Ag2 Ru1 W1 [Cmcm], on the lattice of WRuIr2 by HSE06 hybrid DFT -> DOS within ~0.2 eV of EF 0.537 states/eV per atom
As1 Lu1 O1 Zn1 [R3̄m] by r2SCAN+D3(BJ) -> ΔHf -1.98 eV atom⁻¹
Ca6 Ga1 In1 O2 [Fm3̄m], at 4 GPa by MACE-MPA-0 (machine-learned potential) (remark: without LO-TO splitting) -> highest Γ-point phonon frequency 322 cm-1
Ba1 Ca1 Se4 Sr2 [P2/m], -2% uniaxial strain along [100] by HSE06 hybrid DFT -> minimum optical phonon frequency ω_min at the Γ point (imaginary modes negative) 63.40 cm-1
Al1 As1 In3 Sb3 [Pm] by DFT (PBEsol) -> average volume per atom 31.5 Å^3/atom
K2 Rb2 S1 Se1 [Pmn2₁], +1% biaxial strain in the (010) plane by DFT (PBEsol) -> static dielectric constant κ 9.1
Hf1 Mo2 N4 Nb1 [P3m1] by DFT-LDA -> average volume per atom 10.2 Å^3/atom
F3 Mo1 Na3 O3 [R3], -4.5% biaxial strain in the (0001) plane by r2SCAN meta-GGA -> strain-induced change in total energy 18.45 meV atom⁻¹, avg. in-plane stress (+ = tension) -5.169 GPa
Al4 N3 Sb1 [Pm] by DFT-LDA -> DOS within ~0.2 eV of EF 0.201 states/eV per atom
ScBi2SbS6 [P1] by r2SCAN+SOC (remark: doubtful: it includes the strain energy of another functional's geometry) -> ΔHf -0.74 eV atom⁻¹
Cu2 In1 [C2/c], +1.2% biaxial strain in the (010) plane by CHGNet 0.3.0 (machine-learned potential) (remark: without LO-TO splitting) -> highest Γ-point phonon frequency 158 cm-1
Al1 B4 Zn1 [P6/mmm] by r2SCAN meta-GGA -> ΔHf 0.08 eV atom⁻¹
Co1 Mn1 Se4 Zn2 [P4̄2m] by SCAN -> magnetization M 1.00 μB per atom
VB2F8 [C2/m] by r2SCAN+D3(BJ) -> ΔHf -3.00 eV atom⁻¹
hexagonal close-packed Ru, +2% uniaxial strain along [1-100] by HSE06 hybrid DFT (remark: without LO-TO splitting) -> highest Γ-point phonon frequency 261 cm-1
H2SeCl [P1] by r2SCAN+D3(BJ) -> minimum optical phonon frequency ω_min at the Γ point (imaginary modes negative) 34.26 cm-1